With DD-RSH-CAM, as a correction to r2SCAN, we obtain for the (10-10) Ge3Si3AsN7 surface (P31c, no. 159) an ionisation energy by DD-RSH-CAM at the most stable face of 6.43 eV and an electron affinity by DD-RSH-CAM of 1.99 eV.